crystal  case  functional  remark  shortest bond length from Cu to water [Å]  longest bond length from Cu to water [Å]  bond length from Cu to hydroxide [Å]
aqueous [Cu(OH)(H2O)5]²⁺ ion  octahedral coordination, spin triplet  B3LYP-D4/C-PCM with no outer waters  a ligand is largely a radical, so the oxidation state is only formal  2.013  2.285  2.413